Calculated properties

c-silicon, Si_i-Bi_Si pair, charge 0, spin 1/2, about Cs symmetry, nucleus: Si with 4 Si at 2.33 to 2.41 Å, 3.22 Å from the atom with the most spin, mean of 2 alike; r²SCAN on HSE06 geometries; N↑ − N↓ in the atom's Voronoi cell 0.017 electrons
Ga2O3 with an amorphous structure, Ga atom (bonded to 5 O at 1.88 to 1.92 Å), no defects, quench #5; LAK on r²SCAN geometries (remark: such values missed their lab check; a learned potential made the glass); ⁷¹Ga NMR quadrupolar coupling parameter C_Q 13.8 MHz
the product complex of the gas-phase protolysis WH(O)F3 + H2 → WH2(O)F2 + HF, singlet; PBE0-D3(BJ)//ωB97X-D3(BJ) (remark: not checked against measurements); ΔH_298 with respect to the isolated reactants 78.8 kJ mol⁻¹
ZnMgSe2 (P-4m2, #115), C_Mg defect, chemically ordered alloy; HSE06 hybrid DFT (remark: the host's gap may be too narrow); transition level ε(2+/1+) measured from the VBM 1.17 eV; transition level ε(2+/1+) measured down from the CBM 1.77 eV; transition level ε(1-/2-) measured from the VBM 2.61 eV; transition level ε(1-/2-) measured down from the CBM 0.33 eV
reaction Al(C2H5)(acac)* → Al(acac)* + C2H5* on Al/Cu-terminated θ-CuAl2(101), acac: acetylacetonate; harmonic transition-state theory on optB88-vdW//rev-vdW-DF2 (remark: the same calculation in rev-vdW-DF2 missed its lab check on barriers); log₁₀ of the forward rate constant kf (s⁻¹) at 200 °C 2.9; log₁₀ of the forward rate constant kf (s⁻¹) at 300 °C 4.6; log₁₀ of the forward rate constant kf (s⁻¹) at 400 °C 5.9; 300 °C reverse rate constant per site at unit coverages, log10(k/s⁻¹) 10.8
cyclo[CH(SiI3)CHCHCHCH](ads) → Cp(ads) + SiI3(ads) on NiSi(010) with Ni/Si termination (b < a < c setting); r²SCAN+rVV10//rev-vdW-DF2 (remark: not checked against measurements; an adsorbate has partly split); reaction energy E_rxn, non-interacting separate adsorbates -1.12 eV
amorphous In-Ga-O with In:Ga = 3:1, O atom (bonded to 3 In; 2.80 Å from the defect) at interstitial H (charge -1; as H on metal; nearest metals In at 1.8 Å, In at 2.1 Å, In at 2.8 Å, In at 2.9 Å and In at 3.5 Å); r2SCAN meta-GGA (remark: such values missed their lab check; a learned potential made the glass; usually not the lowest form at this charge); nuclear quadrupole coupling constant C_Q of ¹⁷O 5.36 MHz; asymmetry parameter η of the electric field gradient tensor 0.51
V_As near the interface of coherently strained Al0.25Ga0.75As on GaAs(001), 0.7 Å into the GaAs from interface 1, at a site bonded to 4 Ga, Fermi level at the VBM of GaAs, against grey As; HISS (remark: one site in one model; not checked against measurements); ΔHf (q = +3) 3.03 eV; ΔHf (q = +2) 3.28 eV; ΔHf (q = +1) 3.34 eV; ΔHf (q = 0) 4.34 eV; ΔHf (q = -1) 5.26 eV
amorphous In-Ga-O with In:Ga = 1:5, In atom (bonded to 5 O; 3.53 Å from the defect) at an O vacancy holding two H (charge +2; as one H on metal and a hydroxyl; the missing O was bonded to 3 Ga; nearest metals Ga at 1.8 Å, Ga at 2.1 Å, Ga at 2.1 Å, Ga at 3.1 Å and Ga at 3.6 Å); r2SCAN meta-GGA (remark: not checked against measurements; a learned potential made the glass; without the cell's charged background, about 0.2 eV higher per unit of positive charge; with the core hole its sign may differ); In 1s binding energy shift without final-state effects, relative to the In average in the defect-free film 0.26 eV; initial-state In 1s core-level shift (CLS) from the same atom's binding energy in the pristine structure 0.17 eV
dissociation of adsorbed Si2Cl6 into SiCl2SiCl3* and Cl* on Si-terminated NbSi2(10-12) bearing 3.9 CH3O per nm², in-plane cell area 1.53 nm²; r²SCAN+rVV10//rev-vdW-DF2 (remark: the same calculation in rev-vdW-DF2 missed its lab check on clean surfaces' barriers; the surface itself rearranges; the layer rearranges into a higher form than its reference, and a lower one may exist; an adsorbed state may be short-lived); activation energy from the adsorbed reactant 0.65 eV
the reaction Si2H6* → 2 SiH3* on Ru(0001) precovered with 1.9 acac per nm², 1.59 nm² cell, acac: acetylacetonate; rev-vdW-DF2 (remark: this method missed its lab check on clean surfaces' barriers; a bond is so stretched that an adsorbate may be little more than its pieces; the barrier may be too high, as the path starts above the reactants' lowest state; an earlier saddle may be higher); reverse activation energy relative to the separately adsorbed products 1.07 eV
hydroxylated α-Al2O3(0001), with 15.3 bridging OH per nm², band of the bend of OH bonded to two Al (the 3rd highest in wavenumber of 4 such; one mode per cell) at the reacting site after the step O-SiMe3* + AlMe3 → O-AlMe2* + SiMe4 (earlier: SiMe3(NMe2) binds at O-H and loses NMe2 as HNMe2), 1.4 nm² cell; r²SCAN+rVV10 (remark: not checked against measurements; the product may have lower forms; less sure, as it couples to atoms that were held); infrared intensity per cell for polarization perpendicular to the surface 4.1 km/mol
amorphous In-Ga-Zn oxide (In:Ga:Zn = 2:1:3), O atom (bonded to 1 In and 3 Zn; 3.34 Å from the defect) at an O vacancy (charge 0; the missing O was bonded to 2 In, 1 Ga and 1 Zn; nearest metals In at 1.7 Å, Zn at 1.9 Å, Ga at 2.1 Å, In at 2.7 Å and Zn at 3.7 Å); HSE06 on r²SCAN geometries (remark: such values missed their lab check; a learned potential made the glass); nuclear quadrupole coupling constant C_Q of ¹⁷O 1.68 MHz
Si0.5Ge0.5(100)-(2×1), with one Cl on each dimer atom, etch step (*Si)GeCl3 + Cl2(g) → *SiCl + GeCl4(g) (Cl2 breaking the last Ge-Si back bond; once the site has reacted with 2 Cl2), at the Ge that starts bonded to Cl at 2.18, Cl at 2.18, Cl at 2.19, Cl at 2.77 and Si at 2.53 Å, whose 2.53 Å bond breaks, 1.22 nm² cell; HSE06-D3(BJ)//r²SCAN+rVV10 (remark: includes the strain of a crowded layer; its k-points omit Γ, so the gap may be too wide; may include the relief of strain in an etched pit; one random arrangement of the alloy); theoretical gap between the highest occupied and lowest unoccupied levels of the thin slab, surface states included, after the step and loss of any gaseous product 1.90 eV; slab HOMO energy vs. vacuum after reaction, with any gas-phase product removed -6.54 eV; E_LUMO − E_vac of the slab (after the step, any gaseous product desorbed) -4.63 eV
interstitially incorporated W in amorphous Si4O5N2, charge: +1, configurational average over supercells; DD-PBE0 on r²SCAN geometries (remark: not checked against measurements; a learned potential made the glass); migration energy barrier to a distance of 10 Å, referenced to the lowest site 3.67 eV
Lu-doped polar orthorhombic HfO2 (Pca2₁) with Lu on 6.25% of cation sites and charge-compensating vacancies on 1.56% of O sites, single-domain (111) epitaxial film at -2% in-plane biaxial strain, single Hf30Lu2O63 SQS, 1 ∥ long axis, 3 ∥ polarization defined relative to the fluorite phase; DFT-LDA (remark: not checked against measurements); elastic stiffness constant C44 92 GPa; elastic stiffness constant C55 98 GPa; elastic stiffness constant C66 137 GPa
(Mg, Zr) co-doped layered hexagonal GaN with 8.33% Mg and 8.33% Zr on the cation sites, layers held flat, epitaxial constraint: wurtzite-phase (0001), biaxial strain 0%, single quasirandom configuration, Ga40Mg4Zr4N48; HSE06 on r²SCAN+rVV10 geometries (remark: this method missed its lab check); theoretical electronic band gap (counting any defect levels) 2.87 eV
individual Ru adatom on Pt(111) in the presence of 0.25 ML of coadsorbed N; r²SCAN+rVV10 (remark: the added element's arrangement is assumed); nearest-neighbour distance to N at the saddle point for the most facile hop 1.82 Å; vertical distance above the clean surface's outermost atom at the saddle of the minimum-barrier hop 0.73 Å; Bader charge at the saddle point of the lowest-barrier hop 0.78 e; abs(μ_spin) on the adatom (Hirshfeld, easiest-hop saddle) 0.76 μ_B
gaseous Si(nPr)F3, name: trifluoro(propyl)silane; G0W0@ωB97X-D3(BJ)//ωB97X-D3(BJ); EB of occupied level 13 (numbered from the HOMO, degenerate levels grouped) 19.9 eV
gaseous Re(SiCl3)F5; ωB97X-D3(BJ); electric dipole magnitude 1.19 D
amorphous InGaZnO4 with 6.9 OH per nm², C atom (in C10H31N5Ta; bonded to 3 H and N; one of 10 alike) of reacted Ta(NMe2)5 (turned into C10H31N5Ta (with H from the slab, on Ga and O)), coverage 0.86 per nm²; HSE06 ΔSCF on r²SCAN+rVV10 geometries (remark: not checked against measurements; one small patch, and a learned potential made the glass; the surface is metastable, as it has a lower form; other products may be lower); carbon 1s core-level binding-energy shift relative to C bonded to 3 H and N in gaseous Ta[N(CH3)2]5 0.01 eV
reactant adduct in the vapor-phase ligand-exchange step SiH2Br2 + AlH3 → SiH3Br + AlH2Br, in the singlet electronic state; ωB97X-D3(BJ); separation of the aluminum and bromine atoms between which the reaction forms a bond 2.63 Å; MBO of the Al–Br bond that forms in the reaction 0.36
the reaction CoCp(CO)2* → CoCp(CO)* + CO* on Si-terminated CoSi2(111) precovered with 5.4 CH3 per nm², 1.49 nm² cell; optB88-vdW//rev-vdW-DF2 (remark: the same calculation in rev-vdW-DF2 missed its lab check on clean surfaces' barriers; the surface itself rearranges); activation energy from the adsorbed reactant 0.20 eV; apparent activation energy relative to the gas-phase reactant -1.13 eV; change in transition-state energy from the clean surface, with both energies relative to the gas -0.69 eV
HZO (Pc, #7), C_O-Al_Zr pair, polar orthorhombic phase, Hf and Zr in alternate (001) planes, charge 0, spin 1/2, on the O site with 1 Hf and 2 Zr at a mean 2.11 Å, about C1 symmetry, nucleus: O with 1 C at 1.48 Å, 1 Zr at 2.11 Å and 2 Hf at 2.21 to 2.84 Å, 1.48 Å from the atom with the most spin; r²SCAN on HSE06 geometries (remark: in a test radical the isotropic part was over 25% off the all-electron value); isotropic hyperfine parameter a for ¹⁷O -16.7 MHz; anisotropic ¹⁷O hyperfine coupling constant b (A∥ = a + 2b) -9.86 MHz
amorphous Ga-Zn-O with Ga:Zn = 2:1, Ga atom (bonded to 5 O; 2.73 Å from the defect) at interstitial H (charge -1; as a hydroxyl; nearest metals Zn at 2.2 Å, Zn at 2.5 Å, Ga at 2.5 Å, Ga at 2.7 Å and Ga at 2.7 Å); HSE06 on r²SCAN geometries (remark: such values missed their lab check; a learned potential made the glass; the structure isn't a minimum in HSE06; metals trap two of the electrons; includes a lasting rearrangement of the glass); ⁷¹Ga NMR quadrupolar coupling parameter C_Q -18.2 MHz
gaseous Cu4Ni2(dmae)4(acac)2(OH)2Cl4, from the crystal, s.g. P21/c, 2 f.u./primitive cell; r²SCAN on an unrelaxed geometry taken from a crystal; energy of the broken-symmetry S = 3 state relative to the broken-symmetry S = 1 state 1.0 kJ/mol; energy of the broken-symmetry S = 2 state relative to the broken-symmetry S = 1 state 1.0 kJ/mol; energy of the S = 4 state relative to the broken-symmetry S = 1 state 5.0 kJ/mol; energy of the broken-symmetry S = 0 state relative to the broken-symmetry S = 1 state 80.0 kJ/mol; energy of the S = 5 state relative to the broken-symmetry S = 1 state 287 kJ/mol; energy of the S = 0 state relative to the broken-symmetry S = 1 state 379 kJ/mol
monolayer hexagonal BN (h-BN), freestanding, one impact of a neutral 25 eV H atom, incident along the normal, on a line that passes 0.71 Å from B at the top and 0.73 Å from N at the top, slab at 0 K; r²SCAN molecular dynamics (remark: one trajectory, not a mean); kinetic energy of the remaining atoms at the end of the simulation (87 fs) 2.17 eV; rise in the system's potential energy when the run ends at 87 fs 1.91 eV; energy lost to the surrounding solid (modeled as damping) by the end of the simulation at 87 fs 0.11 eV
interstitial Ag in organosilicate glass (SiCOH) with a CH3/Si ratio of 2/3, net charge 0, mean of per-cell minimum-energy sites; r2SCAN meta-GGA (remark: the glass is a bond-switching model); Bader effective charge of Ag, positive for electron loss 0.08 e; total spin moment M_tot 1 μ_B
bare Rh(111) following oxygen adsorption, 1.3 × 10¹⁴ cm⁻² O added, removal of one surface atom as Rh(g), surface area of 0.75 nm² per cell; RPBE//r²SCAN+rVV10 (remark: not checked against measurements; an upper bound; its electronic state is in doubt; r2SCAN+rVV10's magnetism here may be an artefact); ΔE_rem (minimum over sites found, any ligands supplied by the surface) 6.17 eV
4H-silicon carbide, Nb_Si defect, 4H polytype, quasi-cubic Si site, q = -1, spin moment 2 μB, defect density 1e20 cm⁻³, without phonon-carrier scattering, isotropic average; PBEsol (partly with r²SCAN force constants) + T-matrix and Boltzmann transport (remark: the same calculation in r2SCAN missed its lab check on dopants that give free carriers; leaves out scattering by the defect's spin or reorientation; rough, as its electronic state depends on the k-points; sensitive to a small gap between the defect's levels); lattice thermal conductivity at room temperature with defect scattering from the mass difference only 186 W/m-K
a free-standing (101) film of 6 cation layers cut from tetragonal (P42/nmc) HfO2, indexed on a 3.6 × 3.6 × 5.2 Å cell, with 2 H2O taken up on each face, doped with 2 N for O and 1 O vacancy per 45 Å² cell, dopants in the middle layers; one-shot HSE06 on r²SCAN+rVV10 orbitals and geometries (remark: not checked against measurements; sensitive to the arrangement of H; the k-mesh can miss a band edge); ionisation energy at the face with the higher vacuum level before doping 7.41 eV; IP (face with the lower vacuum level prior to doping) 6.83 eV; electron affinity at the face with the higher vacuum level before doping 2.23 eV; EA of the face with the lower vacuum level before doping 1.65 eV; theoretical electronic band gap (counting any surface states) 5.18 eV
gas-phase silylation Ir(acac)3 + SiH4 → Ir(SiH3)(acac)2 + Hacac, Hacac: acetylacetone (enol), acac: acetylacetonate; PW6B95-D3(BJ)//ωB97X-D3(BJ) (remark: not checked against measurements; part of the path wasn't followed, so the barrier may be higher); activation enthalpy at 298 K relative to the separated reactants on the singlet surface 84.3 kJ mol⁻¹